DFT results

Task: estimate the r2SCAN meta-GGA result for an Al atom inserted into amorphous Pd80Si20 (relaxed from the largest voids, mean over sites) (remark: a learned potential made the glass).
Answer: net atomic charge of Al from Bader analysis, saddle point of the easiest hop 2.02 e, V_B(Al) at the TS of the lowest-E_a hop 5.8 Å³, magnetic moment of Al at the saddle point of the lowest-barrier hop 0.0 μ_B and closest-atom distance from Al at the transition state of the lowest-barrier diffusion hop 2.37 Å

Task: estimate the r2SCAN meta-GGA result for an O atom (neighbours Ga at 1.86 Å (which has 4 O), Ga at 1.93 Å (4 O), In at 2.15 Å (5 O); 2.95 Å from the defect) at an O vacancy holding one H (charge 0; as H on metal; the missing O was bonded to 1 In and 2 Ga; nearest metals In at 1.6 Å, Ga at 2.0 Å, Ga at 2.7 Å, Ga at 3.5 Å and In at 3.7 Å) in amorphous In-Ga-O with In:Ga = 1:1 (remark: not checked against measurements; a learned potential made the glass; this form is never the stable one in HSE06).
Answer: Fermi contact coupling A_iso of ¹⁷O -44.7 MHz, oxygen-17 principal hyperfine parameter A of smallest magnitude -33.3 MHz, oxygen-17 principal hyperfine parameter A of intermediate magnitude -33.7 MHz and largest-magnitude principal value of the ¹⁷O hyperfine tensor -67.1 MHz

Q: What does B3LYP-D4/C-PCM give for the sixth transition state in the aqueous cleavage of the Si-N bond of Si(NH2)F2-NH2 (a cluster model of silicon nitride) by water (helped by H3PO4) (3 further explicit waters, etchant at 1 mol/L, associative path; at this point: Si-O forms and H transfer)?
A: The internuclear distance of the scissile Si–N bond to the leaving group is 1.912 Å, the magnitude of the imaginary wavenumber is 83 cm-1, the silicon–oxygen separation along the forming bond is 2.758 Å and the bond angle between the attacking and departing groups is 82 deg.

Q: What does LAK on r2SCAN geometries give for a Zn atom (bonded to 4 O; 3.38 Å from the defect) at an O vacancy (charge 0; the missing O was bonded to 1 In, 1 Ga and 1 Zn; nearest metals Zn at 1.5 Å, Ga at 1.6 Å, In at 2.5 Å, Ga at 3.1 Å and Ga at 3.1 Å) in amorphous In-Ga-Zn oxide (In:Ga:Zn = 1:3:2) (remark: such values missed their lab check; a learned potential made the glass)?
A: The C_Q(⁶⁷Zn) is 8.1 MHz.

Task: estimate the HSE06 on r2SCAN+rVV10 geometries result for monolayer GaSe-type AlS on a polar monolayer of CuInP2S6 (√3×√3 on 1×1 cells, rotated by 30°, the polar layer strained to fit, the polar layer's dipole away from GaSe-type AlS, which lies on its side without the Cu) (remark: not checked against measurements).
Answer: theoretical bandgap energy 2.33 eV

Q: What does HSE06 band edges on the r2SCAN+rVV10 line-up give for a shorted capacitor of wurtzite Al0.67Sc0.33N (0001) between Pt(111) electrodes (8 cation planes thick, ordered alloy with zigzag chains of the rarer cation, fcc Pt strained to fit the film, abrupt single-domain model, with Mg in place of all the outermost cations at its top interface, polarized away from the top interface) (remark: this method missed its lab check)?
A: The electron Schottky barrier height with polarization pointing away from the interface is 2.51 eV, the electron barrier Φ_e at the interface with positive bound polarization charge is 2.45 eV, the hole barrier Φ_h at the interface with negative bound polarization charge is 1.67 eV and the p-type Schottky barrier with polarisation pointing towards the interface is 1.73 eV.

Task: estimate the PBEsol ΔSCF on r2SCAN+rVV10 geometries result for a surface O atom (bonded to 4 Al; 2.4 Å below the surface's top heavy atom; one of 10 alike) of fluorinated α-Al2O3(1-102), with 8.2 terminal F and 8.2 bridging F per nm² (remark: its lab check passed, but had no case like this; the surface is metastable, as it has a lower form).
Answer: O 1s ionization potential (IP, relative to vacuum, aligned to one experimental line) 541.19 eV and XPS chemical shift of O 1s from the substrate component 0.21 eV

Task: estimate the r2SCAN+rVV10 result for an M-phase (P21/c) ZrO2 (111) film with 3 layers of metal ions and vacuum on both sides (with 4 H2O taken up on each face per 49 Å² cell) (remark: not checked against measurements).
Answer: energy with respect to the bulk monoclinic (P21/c) phase and isolated H2O at 0 K -89.1 meV per cation

Q: What does PBEsol at r2SCAN's lattice give for a defect pair of Zr on the Hf site and a native O interstitial (Zr_{Hf}–O_{i}) in baddeleyite-type hafnium oxide (charge 0, at a 3-fold site of O, C1 symmetry)?
A: The oxygen–oxygen bond distance in the defect centre is 1.474 Å.

Task: estimate the r2SCAN+rVV10 result for t-ZrO2:Sr (P42/nmc) with 3.12% Sr on the cation sublattice and 1.56% charge-compensating V_O on the O sublattice (clamped to the polar phase's (111) plane at -2% biaxial strain, in its own lowest orientation, one quasi-random Zr31SrO63 cell) (remark: this method missed its lab check).
Answer: total energy relative to the ferroelectric orthorhombic (Pca2_1) film -6.3 meV per formula unit

Q: What does r2SCAN+rVV10//rev-vdW-DF2 give for the reaction C6H6* → cyclo[CCHCHCHCHCH]* + H* on Si-terminated tetragonal MoSi2(112) (remark: the same calculation in rev-vdW-DF2 missed its lab check)?
A: The activation energy (E_a) relative to the adsorbed reactant state is 1.35 eV and the E_a,app (from the gas-phase reactant) is 0.40 eV.

Q: What does ωB97M-V//ωB97X-D3(BJ) give for gaseous AsOF (name: fluorooxoarsenic)?
A: The positive-ion energy change on relaxing from the neutral's geometry is -0.37 eV and the energy change of the anion on relaxation from the neutral geometry is -0.23 eV.

Task: estimate the r2SCAN meta-GGA result for an O atom (bonded to 3 In and 1 Zn at 2.00 to 2.23 Å) in amorphous In-Zn oxide (In:Zn = 1:1) (defect-free, quenched sample 1) (remark: such values missed their lab check; a learned potential made the glass).
Answer: oxygen-17 quadrupolar coupling C_Q -1.87 MHz and EFG tensor asymmetry 0.63

Task: estimate the harmonic transition-state theory on optB88-vdW//rev-vdW-DF2 result for the reaction CH3CHCHC(CH3)O* → CH3CCHC(CH3)O* + H* on Co/Si-terminated CoSi(100) (remark: the same calculation in rev-vdW-DF2 missed its lab check on barriers).
Answer: log10 of the forward rate coefficient in s⁻¹ at 200 °C 4.0, log10 of the forward rate coefficient in s⁻¹ at 300 °C 5.7, log10 of the forward rate coefficient in s⁻¹ at 400 °C 7.0, log10(k_rev/s⁻¹) at 300 °C, per site at unit coverages 11.2 and log10 of the reaction probability per incident gas molecule at 300 °C 0.0

Task: estimate the ωB97M-V//ωB97X-D3(BJ) result for the gas-phase dissociative ionization e⁻ + Sn(GeH3)Cl3 → SnCl3⁺ + GeH3 + 2 e⁻ (remark: not checked against measurements).
Answer: minimum energy thermochemically required for the reaction at 0 K 11.29 eV

Task: estimate the PBE0-D3(BJ) result for the gas-phase reaction Sn(NMe2)(OiPr)3 → Sn(OiPr)3 + NMe2.
Answer: R(Sn-N_LG) in the reactant, LG = leaving group 2.000 Å, total bond order to the leaving ligand (Wiberg-Mayer analysis) 0.81, relaxed force constant of the bond that breaks 277 N/m, Bader charge of the leaving ligand in the reactant -0.50 e and electronic bond dissociation energy without fragment relaxation 256 kJ/mol

Task: estimate the r2SCAN+rVV10 on rescaled r2SCAN geometries result for F bound to the Al vacancy in tetragonal TiAlN2 (I41/amd, no. 141) (F next to 1 Al and 2 Ti and 4 N, one Ti atom moved from its own site to a site of Al, including the vacancy's formation, F taken from HF with release of H2, removed Al referred to the pure element) (remark: not checked against measurements).
Answer: dissolution energy neglecting zero-point vibrations 4.33 eV and solution energy with zero-point vibrational energy (ZPVE) evaluated at the r2SCAN level 4.29 eV

Task: estimate the rev-vdW-DF2 result for the reaction HCOOH* → CHOH* + O* on Ru(0001) precovered with 5.9 CO per nm² (1.02 nm² cell) (remark: this method missed its lab check on clean surfaces' barriers).
Answer: activation energy (E_a) relative to the adsorbed reactant state 0.96 eV and transition-state destabilization relative to the clean surface, both energies referenced to the gas (positive = less stable) 0.17 eV

Task: estimate the rev-vdW-DF2//r2SCAN+rVV10 result for the reaction N-H* + MoOF4 → N-MoF4(OH)* on amorphous Si3N4 with 4.3×10¹⁴ cm⁻² NH2 and 4.3×10¹⁴ cm⁻² NH (1.16 nm² cell) (remark: r2SCAN+rVV10 missed its lab check on barriers; a higher saddle may lie on the way; an electron probably moves on adsorption; its edge-sharing tetrahedra may be unusually reactive; one patch of a glass that a learned potential made; the saddle may be that of another motion; the slab has a lower form).
Answer: activation energy from the adsorbed state 1.24 eV

Q: What does r2SCAN+rVV10 give for the ligand transfer F* + Si(CH3)4 → CH3* + SiF(CH3)3, which hands CH3 to the added Hf atom (originally bonded to 6 F) on HfF4(100) with one added HfF4 unit (1.52 nm² cell)?
A: The length of the newly formed C-Hf bond in the product is 2.16 Å.

Q: What does ωB97M-V/C-PCM//B3LYP-D4 give for HF2⁻-induced Si–N bond scission at the Si(NH2)2-NH unit of the silicon nitride model ring Si(NH2)2NH(SiH2NH)2 in water (3 further explicit waters, etchant at 1 mol/L, associative path) (remark: this method missed its lab check)?
A: The ΔG of the reactant complex vs. separated reactants (25 °C) is 37.3 kJ/mol, the G_rel of the 1st TS (forming Si–F bond, 25 °C, zero at separated reactants) is 53.5 kJ/mol, the G_rel of the 1st intermediate (adduct, T = 25 °C, referenced to separated reactants) is 15.9 kJ/mol, the ΔG(separated reactants → adduct Int2) at 25 °C is 57.5 kJ/mol, the free energy of adduct intermediate IM3 with respect to the isolated reactants at 25 °C is 28.7 kJ/mol and the ΔG(TS4) vs. separated reactants (Si–N cleavage, 25 °C) is 31.9 kJ/mol.

Q: What does r2SCAN+SOC + Boltzmann transport with a constant mean free path give for YCu2Ge2 (I4/mmm) (r2SCAN structure) (remark: the same calculation in r2SCAN missed its lab check)?
A: The ordinary Hall coefficient for B ∥ a and ω_cτ ≪ 1 at 295 K (R_H < 0 for electrons) is 4.39 ×10⁻¹⁰ m³/C, the ordinary weak-field Hall coefficient at 295 K with the field along the c axis (negative for electron-like carriers) is 1.59 ×10⁻¹⁰ m³/C and the direction-averaged ordinary low-field Hall coefficient R_H at 295 K (negative for electrons) is 3.46 ×10⁻¹⁰ m³/C.

Q: What does transition-state theory on RPBE with r2SCAN+rVV10's prefactor give for an isolated Fe adatom on Mo(110) (remark: the same calculation in r2SCAN+rVV10 missed its lab check on barriers)?
A: The k_hop per path along the easiest direction (T = 25 °C) is 400000 s⁻¹, the k_hop per path along the easiest direction (T = 100 °C) is 8.7e+06 s⁻¹, the k_hop per path along the easiest direction (T = 250 °C) is 2.9e+08 s⁻¹ and the k_hop per path along the easiest direction (T = 400 °C) is 2e+09 s⁻¹.

Q: What does r2SCAN molecular dynamics give for the recoil ejection of O from the surface of α-quartz SiO2(0001) with 9.7 F per nm² (kick along the outward normal to the O atom, which has 2 O-Si bonds to the surface and lies 1.87 Å below the highest atom, 1.44 nm² cell at 0 K, one trajectory after a recoil of 12.62 eV)?
A: The increase in potential energy at t = 4.5 fs is 2.18 eV, the increase in potential energy at t = 9.67 fs is 5.15 eV, the increase in potential energy at t = 16.24 fs is 7.76 eV, the increase in potential energy at t = 25.05 fs is 8.88 eV, the increase in potential energy at t = 34.27 fs is 9.96 eV and the increase in potential energy at t = 48.98 fs is 10.77 eV.

Q: What does DFT (PBEsol) give for polar o-HfO2 with 18.8% of the cations replaced by Ga and 4.69% of the O sites left vacant as compensation (stress-free, one quasi-random Hf26Ga6O61 cell, single domain, axis 1 the long one and 3 along the polarization as counted from fluorite) (remark: not checked against measurements)?
A: The piezoelectric stress constant e33 is -1.36 C/m², the piezoelectric stress constant e31 is -0.85 C/m², the piezoelectric stress constant e32 is -1.01 C/m², the piezoelectric stress constant e15 is -0.02 C/m² and the piezoelectric stress constant e24 is 0.49 C/m².

Task: estimate the PW6B95-D3(BJ)//ωB97X-D3(BJ) result for the gas-phase reaction Al(CH3)3 + Si(O)(OSiH3)2 → Al(OSi(CH3)(OSiH3)2)(CH3)2 (second reactant: a molecular model of a silanone, which is an Si=O; surface modeled: silica) (remark: not checked against measurements; the new group bends back onto the metal, which a surface may not allow).
Answer: ΔH_rxn at 298 K -371.2 kJ/mol

Task: estimate the r2SCAN+SOC result for orthorhombic ScRhSi2 (Pnma, no. 62) (r2SCAN structure, axes b < a < c).
Answer: Sharvin conductance per unit area through the (111) plane 0.235 ×10¹⁵ S/m²

Task: estimate the rev-vdW-DF2 result for CO2 adsorbed on Si-terminated NbSi2(10-12) (remark: the surface itself rearranges; some starts fell apart, so it may be short-lived).
Answer: ΔE_ZPE upon adsorption -0.01 eV, Bader charge on the adsorbate (net) -1.31 e, ΔΦ (after minus before adsorption) at one adsorbate per 1.53 nm² 0.23 eV and highest adsorbate normal-mode frequency (harmonic approximation) 1730 cm-1

Task: estimate the PBEsol on r2SCAN geometries result for vacancy-mediated migration of Pt in hexagonal TaSi2 (tantalum disilicide) (P6222, no. 180) (on Si's site, paired with a vacancy of Si) (remark: not checked against measurements).
Answer: vacancy–solute binding energy, positive for attraction -0.05 eV

Task: estimate the HSE06 hybrid DFT result for an As dangling bond (backed by one Al, one Ga and one In) with added H near the interface of Al2O3 on As-terminated In0.5Ga0.5As(001) (1.1 Å into the In0.5Ga0.5As from interface 1, the upper As-terminated (001) face of In0.5Ga0.5As against Al2O3) (remark: one site in one model; shallow levels aren't counted; a lower structure may be missing).
Answer: thermodynamically stable charge state for all Fermi levels in the In0.5Ga0.5As gap 0.00 e

Task: estimate the r2SCAN meta-GGA result for ZnO (P63mc) at a doping level of 1.2×10²¹ cm⁻³ (2.78% substitution of O by I) (periodic array of neutral dopants, at the undoped r2SCAN lattice, no spin-orbit coupling) (remark: the same calculation in HSE06 missed its lab check).
Answer: E_F relative to the VB edge 2.449 eV, blue shift of the absorption edge 1.353 eV, optical m* for n-type carriers 0.467 m_0 and unscreened Drude plasma energy 1.86 eV

Task: estimate the r2SCAN+rVV10 result for the reaction B-N + NH3 → B-NH2 + H-N of one molecule with one B-N bond in sp²-bonded amorphous BN (at one 1.51 Å bond picked for a low transition state and for a low product, with the attacked B bonded to 3 N, and the leaving N to 3 B at angles of 105° and 135° to the bond) (remark: the glass is a bond-switching model; the molecule is no longer intact at the start).
Answer: ZPVE contribution to the reactant-complex energy (w.r.t. the infinitely separated molecule and glass) 0.18 eV